First-principles data

crystal	symmetry	system	theory	volume [Å3/atom]
orthorhombic ZnCdAs4	P2221, orthorhombic	2/2 SL	PET-MAD-S 1.6+D3(BJ) (machine-learned potential)	22.8